Relaxed structures from a DFT study of these cases:
- solid Cr(tmeda)(BH4)2; molecular crystal
- gaseous Cr(tmeda)(BH4)2

They can include metastable forms, forms that only their symmetry keeps from distorting, and reference structures, such as a clean host or a free molecule. Many lattices were held, and may come from another functional.

The crystal (CrB2C6H24N2, net moment 8 μB), relaxed in rev-vdW-DF2 with the lattice free:
{"group": "C2/c", "cell": {"a": 8.416, "b": 15.699, "c": 9.507, "beta": 115.49}, "sites": [["B", "8f", 0.1969, 0.081, 0.2369], ["C", "8f", 0.0957, 0.2028, 0.808], ["C", "8f", 0.1451, 0.3872, 0.0747], ["C", "8f", 0.2239, 0.1365, 0.6481], ["Cr", "4e", 0, 0.0246, 0.75], ["H", "8f", 0.0598, 0.3307, 0.0566], ["H", "8f", 0.0782, 0.4432, 0.093], ["H", "8f", 0.0988, 0.0395, 0.1192], ["H", "8f", 0.1021, 0.1439, 0.5407], ["H", "8f", 0.1077, 0.2008, 0.9281], ["H", "8f", 0.1493, 0.1552, 0.2193], ["H", "8f", 0.1505, 0.4308, 0.7393], ["H", "8f", 0.1625, 0.261, 0.7954], ["H", "8f", 0.1689, 0.3974, 0.971], ["H", "8f", 0.1826, 0.054, 0.3558], ["H", "8f", 0.192, 0.3066, 0.335], ["H", "8f", 0.2072, 0.4204, 0.364], ["N", "8f", 0.1853, 0.1253, 0.7857]]}

A free molecule (2 B, 6 C, 1 Cr, 24 H and 2 N atoms, net moment 4 μB), relaxed in rev-vdW-DF2:
35
pbc="F F F"
H 0.642 2.97 -0.424
H 0.237 2.398 1.209
H 1.941 2.823 0.824
H 2.461 0.003 -1.467
H 3.245 1.42 -0.684
H 1.943 1.657 -1.908
H -0.693 -2.968 0.355
H 0.114 -2.918 1.971
H 1.004 -2.455 0.48
H -1.668 -1.493 2.829
H -2.454 -1.633 1.213
H -2.134 -0.019 1.91
H 2.228 -0.728 0.698
H 2.468 0.709 1.717
H 0.023 0.624 2.364
H 0.877 -0.863 2.833
H -0.17 2.694 -2.365
H -1.867 1.771 -3.066
H -2.292 -2.58 -0.985
H -2.424 -1.572 -2.771
H -0.314 0.706 -2.447
H -1.452 1.781 -1.096
H -2.263 -0.586 -1.058
H -0.668 -1.683 -1.79
C 1.006 2.383 0.426
C 2.295 1.021 -1.086
C 0.028 -2.431 0.981
C -1.755 -1.046 1.82
C 1.722 0.157 1.112
C 0.541 -0.262 1.966
N 1.256 0.992 -0.028
N -0.434 -1.03 1.146
B -0.971 1.779 -2.256
B -1.919 -1.646 -1.675
Cr -0.551 0.026 -0.75
